{"compound": "W5MoNi2", "space_group": "P-4m2", "method": "r²SCAN", "calculated band gap E_g [eV]": 0.00}
{"compound": "MgHg2SSe2(010) surface", "space_group": "Cmc21", "system": "7.3 Å film", "method": "HSE12s", "calculated band gap E_g [eV]": 2.11}
{"compound": "TaMo2 intermetallic", "space_group": "P4/mmm", "system": "(110) face, 6.7 Å film", "method": "HISS", "calculated band gap E_g [eV]": 0.00}
{"compound": "indium telluride In3Te", "space_group": "P4/mmm", "system": "(110) face, 5.6 Å film", "method": "HSE", "calculated band gap E_g [eV]": 0.00}
{"compound": "Rh2In2Sn intermetallic", "space_group": "P4/mbm", "system": "(100) face, 10.6 Å film", "method": "HISS+SOC", "calculated band gap E_g [eV]": 0.00}
{"compound": "strontium oxide SrO2", "space_group": "Cmcm", "method": "GGA-PBEsol", "calculated band gap E_g [eV]": 2.57}
{"compound": "Ti2V3Si4", "space_group": "P21/c", "system": "(100) surface, 12.1 Å film", "method": "HISS", "calculated band gap E_g [eV]": 0.00}
{"compound": "rubidium barium bromide RbBaBr3", "space_group": "Pmmn", "system": "(100) face, 7.3 Å film", "method": "HSE", "calculated band gap E_g [eV]": 4.86}